{"compound": "Ir4Rh4Zn4MgAl3", "space_group": "P-42m", "method": "PET-OMAD-S (machine-learned potential)", "elastic tensor component C44 [GPa]": 118.4, "Poisson's ratio νH in the Hill approximation": 0.292, "aggregate compressional wave velocity VP [km/s]": 5.195, "transverse sound velocity vt of the polycrystalline aggregate [km/s]": 2.816, "Debye temperature from elastic wave velocities [K]": 394.1}
{"compound": "Pt3Te2 (platinum telluride)", "space_group": "R32", "method": "PET-OMat-S (machine-learned potential)", "elastic tensor component C44 [GPa]": 27.14, "Poisson's ratio νH in the Hill approximation": 0.367, "aggregate compressional wave velocity VP [km/s]": 3.425, "transverse sound velocity vt of the polycrystalline aggregate [km/s]": 1.570, "Debye temperature from elastic wave velocities [K]": 188.8}
{"compound": "intermetallic Pt3FePdNi3", "space_group": "P4mm", "method": "MACE-MPA-0 (machine-learned potential)", "elastic tensor component C44 [GPa]": 101.7, "Poisson's ratio νH in the Hill approximation": 0.336, "aggregate compressional wave velocity VP [km/s]": 4.669, "transverse sound velocity vt of the polycrystalline aggregate [km/s]": 2.322, "Debye temperature from elastic wave velocities [K]": 325.3}
{"compound": "intermetallic NbVPt2", "space_group": "P4/mmm", "method": "PET-OMat-S (machine-learned potential)", "elastic tensor component C44 [GPa]": 141.1, "Poisson's ratio νH in the Hill approximation": 0.276, "aggregate compressional wave velocity VP [km/s]": 5.175, "transverse sound velocity vt of the polycrystalline aggregate [km/s]": 2.880, "Debye temperature from elastic wave velocities [K]": 383.8}
{"compound": "intermetallic Sc4AuNi2Zn", "space_group": "R-3m", "method": "SevenNet-0 (machine-learned potential)", "elastic tensor component C44 [GPa]": 14.22, "Poisson's ratio νH in the Hill approximation": 0.421, "aggregate compressional wave velocity VP [km/s]": 4.190, "transverse sound velocity vt of the polycrystalline aggregate [km/s]": 1.546, "Debye temperature from elastic wave velocities [K]": 201.1}
{"compound": "CoRu2Ni3Si6 (cobalt ruthenium nickel silicide)", "space_group": "P4mm", "method": "MACE-MPA-0 (machine-learned potential)", "elastic tensor component C44 [GPa]": 102.3, "Poisson's ratio νH in the Hill approximation": 0.324}
{"compound": "GaAl4BAs6", "space_group": "P3m1", "method": "GFN1-xTB (tight binding)", "elastic tensor component C44 [GPa]": 25.13, "Poisson's ratio νH in the Hill approximation": 0.327, "HV (empirical estimate) [GPa]": 4.409, "aggregate compressional wave velocity VP [km/s]": 5.152, "transverse sound velocity vt of the polycrystalline aggregate [km/s]": 2.612, "Debye temperature from elastic wave velocities [K]": 317.8}
{"compound": "Ag8Cu", "space_group": "P-3m1", "method": "GFN1-xTB (tight binding)", "elastic tensor component C44 [GPa]": 21.99, "Poisson's ratio νH in the Hill approximation": 0.404, "aggregate compressional wave velocity VP [km/s]": 3.879, "transverse sound velocity vt of the polycrystalline aggregate [km/s]": 1.558, "Debye temperature from elastic wave velocities [K]": 198.9}